First-principles data

## tungsten molybdenum telluride WMoTe4 (C2/m)
rev-vdW-DF2 results
V/N: 25.4 Å^3/atom